tetragonal Tl2SbBi (P-4m2) was studied in DFT (PBE), where its cell volume per atom equals 41.1 A^3/atom.
Co2FeSi (Fm-3m) was studied in DFT (r2SCAN), where its cell volume per atom equals 11.0 A^3/atom.
monoclinic ordered Mg0.25Cd0.5Zn0.25O (Pm) (+1.6% biaxial strain in the (100) plane) was studied in MACE-MPA-0 (machine-learned potential), where its cell volume per atom equals 14.5 A^3/atom.
rhombohedral Bi2TeI (R-3m) (+1.5% biaxial strain in the (0001) plane) was studied in CHGNet 0.3.0+D3(BJ) (machine-learned potential), where its cell volume per atom equals 36.1 A^3/atom.